{"compound": "Ga2In2Ca", "space_group": "I4/mmm", "system": "neutral indium-on-gallium antisite (In_Ga), calculated in a cell of 25 atoms", "method": "r²SCAN", "greatest distance moved by any host atom [Å]": 0.146}
{"compound": "Sr8BaAs6", "space_group": "R-3", "system": "neutral interstitial arsenic (As_i), calculated in a cell of 30 atoms", "method": "PBEsol", "greatest distance moved by any host atom [Å]": 0.299}
{"compound": "Ag3Sc2", "space_group": "I4/mmm", "system": "neutral nitrogen at an interstitial site (N_i), calculated in a cell of 25 atoms", "method": "r²SCAN", "greatest distance moved by any host atom [Å]": 0.467}
{"compound": "Mn2YGe2", "space_group": "I4/mmm", "system": "neutral interstitial yttrium (Y_i), calculated in a cell of 25 atoms", "method": "r²SCAN", "greatest distance moved by any host atom [Å]": 1.187}
{"compound": "Ca2AsH", "space_group": "Cmcm", "system": "neutral calcium vacancy (V_Ca) (8-fold site), calculated in a cell of 32 atoms", "method": "r²SCAN", "greatest distance moved by any host atom [Å]": 0.262}
{"compound": "NbWGeSi3", "space_group": "P4mm", "system": "neutral N interstitial, 24-atom cell", "method": "r²SCAN", "greatest distance moved by any host atom [Å]": 0.170}
{"compound": "Cs2SrCdAs2", "space_group": "P-4m2", "system": "neutral Ar interstitial, 48-atom cell", "method": "HSE06", "greatest distance moved by any host atom [Å]": 0.434}
{"compound": "KCsS", "space_group": "P4/nmm", "system": "neutral oxygen at an interstitial site (O_i), calculated in a cell of 24 atoms", "method": "r²SCAN", "greatest distance moved by any host atom [Å]": 0.184}
{"compound": "MoW", "space_group": "P4/nmm", "system": "neutral hydrogen at an interstitial site (H_i), calculated in a cell of 32 atoms", "method": "r²SCAN", "greatest distance moved by any host atom [Å]": 0.067}
{"compound": "Ga4InNAs4", "space_group": "Cm", "system": "neutral arsenic-on-gallium antisite (As_Ga) (site 4 of 4), calculated in a cell of 30 atoms", "method": "r²SCAN", "remark": "doubtful: the k-mesh, or the interpolation on it, may be too coarse", "greatest distance moved by any host atom [Å]": 0.118}
{"compound": "La3FeGa3Ge2", "space_group": "P31m", "system": "neutral La interstitial, 27-atom cell", "method": "r²SCAN", "greatest distance moved by any host atom [Å]": 2.590}
{"compound": "Ge3SSeTe", "space_group": "P1", "system": "neutral lithium at an interstitial site (Li_i), calculated in a cell of 36 atoms", "method": "r²SCAN", "greatest distance moved by any host atom [Å]": 0.784}
{"compound": "Ag2BaSiSTe3", "space_group": "P1", "system": "neutral sulfur-on-silicon antisite (S_Si), calculated in a cell of 32 atoms", "method": "PBEsol", "greatest distance moved by any host atom [Å]": 0.349}
{"compound": "Ba3Ge4", "space_group": "Cmmm", "system": "neutral germanium vacancy (V_Ge) (site 1 of 4), calculated in a cell of 28 atoms", "method": "PBEsol", "greatest distance moved by any host atom [Å]": 0.194}
{"compound": "Pd8Si2P", "space_group": "P-1", "system": "neutral C interstitial, 33-atom cell", "method": "r²SCAN", "greatest distance moved by any host atom [Å]": 0.540}
{"compound": "Y7Pt3", "space_group": "P63mc", "system": "neutral Y vacancy (site 3 of 3), 40-atom cell", "method": "r²SCAN", "greatest distance moved by any host atom [Å]": 0.441}
{"compound": "Sn3Ge3Si8", "space_group": "P1", "system": "neutral interstitial tin (Sn_i), calculated in a cell of 42 atoms", "method": "PBEsol", "greatest distance moved by any host atom [Å]": 2.555}
{"compound": "Sn4AgIr3Ba2", "space_group": "P-4m2", "system": "neutral interstitial iridium (Ir_i), calculated in a cell of 30 atoms", "method": "r²SCAN", "remark": "doubtful: the result may have an error that comes from the set-up or the analysis", "greatest distance moved by any host atom [Å]": 2.627}
{"compound": "NaNiO6I", "space_group": "P312", "system": "neutral Ni interstitial, 27-atom cell", "method": "r²SCAN", "greatest distance moved by any host atom [Å]": 0.264}
{"compound": "Sn4PbSe5", "space_group": "C2/m", "system": "neutral hydrogen at an interstitial site (H_i), calculated in a cell of 30 atoms", "method": "r²SCAN", "greatest distance moved by any host atom [Å]": 0.508}
{"compound": "In3P2As", "space_group": "Pm", "system": "neutral interstitial indium (In_i), calculated in a cell of 24 atoms", "method": "r²SCAN", "remark": "doubtful: the cell, or its vacuum, may be too small for this result", "greatest distance moved by any host atom [Å]": 0.299}
{"compound": "RbGeVCl6", "space_group": "P312", "system": "neutral Ge interstitial, 27-atom cell", "method": "r²SCAN", "greatest distance moved by any host atom [Å]": 3.129}
{"compound": "Zn4Cd2S5Se", "space_group": "Cm", "system": "neutral interstitial cadmium (Cd_i), calculated in a cell of 36 atoms", "method": "HSE06", "greatest distance moved by any host atom [Å]": 0.196}
{"compound": "LaY2ScP4", "space_group": "P2/m", "system": "neutral Sc interstitial, 32-atom cell", "method": "r²SCAN", "greatest distance moved by any host atom [Å]": 0.459}
{"compound": "Ga2Sr3As4", "space_group": "C2/c", "system": "neutral interstitial gallium (Ga_i), calculated in a cell of 36 atoms", "method": "r²SCAN", "greatest distance moved by any host atom [Å]": 0.199}
{"compound": "SnGe5", "space_group": "P63mc", "system": "neutral lithium at an interstitial site (Li_i), calculated in a cell of 48 atoms", "method": "r²SCAN", "greatest distance moved by any host atom [Å]": 0.055}
{"compound": "IrGe4", "space_group": "C2/c", "system": "neutral interstitial iridium (Ir_i), calculated in a cell of 30 atoms", "method": "r²SCAN", "greatest distance moved by any host atom [Å]": 0.885}
{"compound": "Ag2Te3Mo3O16", "space_group": "C2", "system": "neutral Ag interstitial, 24-atom cell", "method": "r²SCAN", "greatest distance moved by any host atom [Å]": 1.488}
{"compound": "Al2InNAs2", "space_group": "I-4m2", "system": "neutral interstitial arsenic (As_i), calculated in a cell of 30 atoms", "method": "r²SCAN", "greatest distance moved by any host atom [Å]": 1.081}
{"compound": "Zn7MgO8", "space_group": "C2/m", "system": "neutral interstitial oxygen (O_i), calculated in a cell of 48 atoms", "method": "HSE06", "greatest distance moved by any host atom [Å]": 0.691}
{"compound": "Co2NiTe4", "space_group": "I41/amd", "system": "neutral interstitial nickel (Ni_i), calculated in a cell of 28 atoms", "method": "r²SCAN", "greatest distance moved by any host atom [Å]": 0.170}
{"compound": "MoNbTi6C4", "space_group": "R3m", "system": "neutral hydrogen at an interstitial site (H_i), calculated in a cell of 24 atoms", "method": "r²SCAN", "greatest distance moved by any host atom [Å]": 0.014}